Calculated properties

* (Lu, Nb) co-doped monoclinic ZrO2 (P21/c) with 3.12% Lu and 3.12% Nb on the cation sites, stress-free, one quasi-random Zr30LuNbO64 cell: HSE06 (remark: not checked against measurements) mean optical permittivity 4.53
* tetragonal (P42/nmc) Hf0.75Zr0.25O2 with Sr on 6.25% of the cation sites and compensating vacancies on 3.12% of the O sites, stress-free, one quasi-random Hf23Zr7Sr2O62 cell: LDA (remark: not checked against measurements; the tetragonal cell is distorted, and is tetragonal only on average) mean optical permittivity 5.13
* polar orthorhombic Hf0.5Zr0.5O2 with Sn substituting for 6.25% of the cations, stress-free, one quasi-random Hf15Zr15Sn2O64 cell: PBEsol (remark: not checked against measurements) mean optical permittivity 5.32
* tetragonal (P42/nmc) ZrO2 with Gd on 12.5% of the cation sites, Ge on 6.25% of the cation sites and compensating vacancies on 3.12% of the O sites, stress-free, one quasi-random Zr26Gd4Ge2O62 cell: r²SCAN+rVV10 (remark: not checked against measurements; the tetragonal cell is distorted, and is tetragonal only on average) mean optical permittivity 4.89
* polar Pca2₁ phase of Hf0.5Zr0.5O2 with 18.8 cat.% Bi and compensating vacancies on 4.69% of O sites, stress-free, one quasi-random Hf13Zr13Bi6O61 cell: r2SCAN (remark: not checked against measurements) mean optical permittivity 5.13
* Mn-doped monoclinic HfO2 (P21/c) with Mn on 6.25% of cation sites and charge-compensating vacancies on 3.12% of O sites, stress-free, one quasi-random Hf30Mn2O62 cell: LDA (remark: not checked against measurements) mean optical permittivity 5.03
* polar Pca2₁ Hf0.5Zr0.5O2 with cation-site fractions of 12.5% Ga and 12.5% Ta, stress-free, one quasi-random Hf12Zr12Ga4Ta4O64 cell: LDA (remark: not checked against measurements) mean optical permittivity 5.38
* P42/nmc-phase ZrO2 whose cation sites are 6.25% Sr and whose O sites are 3.12% vacant, the vacancies compensating the dopant, clamped to the polar phase's (111) plane at 0% biaxial strain, in its own lowest orientation, one quasi-random Zr30Sr2O62 cell: r²SCAN+rVV10 (remark: not checked against measurements) mean optical permittivity 4.97
* tetragonal polymorph of ZrO2 (P42/nmc) with silicon replacing 6.25% of the host cations, clamped to the polar phase's (111) plane at -2% biaxial strain, in its own lowest orientation, one quasi-random Zr30Si2O64 cell: r2SCAN (remark: not checked against measurements; the tetragonal cell is distorted, and is tetragonal only on average) mean optical permittivity 4.93
* monoclinic (P21/c) Hf0.5Zr0.5O2 with Al on 6.25% and Sc on 6.25% of cation sites and compensating vacancies on 3.12% of O sites, stress-free, one quasi-random Hf14Zr14Al2Sc2O62 cell: r²SCAN+rVV10 (remark: not checked against measurements) mean optical permittivity 4.60
* monoclinic (P21/c) HfO2 with Y on 12.5% of the cation sites and compensating vacancies on 3.12% of the O sites, with the dopants filling adjacent cation planes in turn, normal to the polar phase's a axis, stress-free, Hf28Y4O62 cell: LDA (remark: not checked against measurements) mean optical permittivity 4.83
* tetragonal ZrO2:La,Ta (P42/nmc, 6.25% La and 6.25% Ta relative to all cations), stress-free, one quasi-random Zr28La2Ta2O64 cell: HSE06 (remark: not checked against measurements) mean optical permittivity 4.69